First-principles data

DFT (r2SCAN) gives Ba$_2$Sr$_3$Pd (Immm) (biaxial ε$_∥$ = -2.4%, (001) plane) a volume of 49.5 Å³ per atom. DFT (r2SCAN) gives Na$_2$AgP (Cmcm) a volume of 21.5 Å³ per atom.